Simulation summary

β-Si₃N₄ in P6₃/m, Mn-for-Si substitution, charge 0, spin 3/2, about Cs symmetry, nucleus: Si with 4 N at 1.72 to 1.73 Å, 3.03 Å from the atom with the most spin by DD-PBE0 on HSE06 geometries (remark: the isotropic part lacks core polarization) => ²⁹Si isotropic hyperfine coupling constant -3.21 MHz, A_dip(²⁹Si) (A∥ = A_iso + 2A_dip) -0.71 MHz
4H-SiC in P63mc, interstitial Si, 4H polytype, charge -1, spin 1/2, about C1 symmetry, nucleus: Si with 4 C at 1.79 to 1.89 Å, 2.82 Å from the atom with the most spin by DD-PBE0 on HSE06 geometries (remark: this charge is never the stable one; the isotropic part lacks core polarization) => ²⁹Si isotropic hyperfine coupling constant -18.2 MHz, A_dip(²⁹Si) (A∥ = A_iso + 2A_dip) -1.91 MHz
diamond cubic Si in Fd-3m, Sb on Si's site next to interstitial N, charge +1, spin 1/2, about Cs symmetry, nucleus: Si with 4 Si at 2.36 to 2.37 Å, 9.54 Å from the atom with the most spin by r2SCAN on HSE06 geometries (remark: sensitive to the k-mesh; the isotropic part lacks core polarization) => ²⁹Si isotropic hyperfine coupling constant -11.1 MHz, A_dip(²⁹Si) (A∥ = A_iso + 2A_dip) -1.27 MHz
α-quartz SiO2 in P3221, C on Si's site next to interstitial H, charge 0, spin 1/2, about C1 symmetry, nucleus: Si with 4 O at 1.61 to 1.65 Å, 2.66 Å from the atom with the most spin by r2SCAN on HSE06 geometries (remark: this charge is never the stable one; the isotropic part lacks core polarization) => ²⁹Si isotropic hyperfine coupling constant -10.0 MHz, A_dip(²⁹Si) (A∥ = A_iso + 2A_dip) -1.73 MHz